First-principles data

[PET-OMAD-S+D3(BJ) (machine-learned potential)] ordered Mo₀.₇₅W₀.₂₅S₂ in Imm2, neutral W on the Mo site (site 1 of 2), 24-atom simulation cell, with respect to the elemental phases: formation energy E_f = 0.21 eV
[PBEsol] ordered In₀.₇₅Ga₀.₂₅N in Cm: V/N = 14.4 Å³/atom
[PBE] W3MoSe4Te4 in Cm, neutral Se interstitial, 24-atom cell, from the pure elements (remark: doubtful: it includes the strain energy of another functional's geometry): formation energy E_f = 4.50 eV
[LDA] (100) Ti₃CN₂ surface in C2/m, 4.5 Å thick film: WF = 4.08 eV
[PBEsol] titanium tungsten oxide TiWO₅ in Pmn2₁ (remark: without LO-TO splitting): highest Γ-point phonon frequency = 978 1/cm
[r2SCAN] ordered Mg₀.₅Zn₀.₅O in Cmmm, neutral Mg self-interstitial, 32 atoms per supercell: calculated widest gap in the density of states around EF = 1.463 eV, calculated electronic gap between occupied and empty levels = 1.463 eV [experiment: Mg0.5Zn0.5O (alloy): band gap = 4.5 eV (film, metastable solid solution)]
[vdW-DF-cx] 2H-WS₂, neutral S on the W site, W-rich case, periodic cell with 24 atoms (remark: doubtful: it includes the strain energy of another functional's geometry): formation energy E_f = 7.16 eV
[PBEsol] strontium zinc tungsten oxide Sr₂ZnWO₆ in P2₁/c, (010) face, 8.4 Å thick film: mean nearest-neighbour distance = 1.975 angstrom, film thickness (nucleus to nucleus) = 7.988 angstrom, minimum distance between any two atoms = 1.779 angstrom
[r2SCAN] Ge₃AsP₂, freestanding sheet (remark: doubtful: it includes the strain energy of another functional's geometry): enthalpy of formation = -0.01 eV per atom
[MACE-MPA-0+D3(BJ) (machine-learned potential)] lanthanum silver oxide LaAgO₂ in P6₃/mmc, (11-20) face, 5.8 Å thick film: surface energy σ = 0.99 J m⁻²
[PBE+D3(BJ)] ordered Cd₀.₅Mg₀.₅Te in P3m1, neutral Mg vacancy, 36 atoms per supercell (remark: doubtful): net μ_spin per cell = 0.486 μ_B, largest local spin magnetic moment μ_spin = 0.046 μ_B
[PBEsol] (001) Mg₆SiGe₂ surface in Immm, 20.2 Å thick film: ionisation energy = 3.95 eV